{"formula": "monoclinic Ni8La15O32", "sg": "Cm", "xc": "r²SCAN", "remark": "the magnetic order is undecided", "magnetic moment per atom [μ_B/atom]": 0.2}
{"formula": "monoclinic AuCuAgNaS2", "sg": "P21/c", "xc": "r²SCAN", "magnetic moment per atom [μ_B/atom]": 0.0}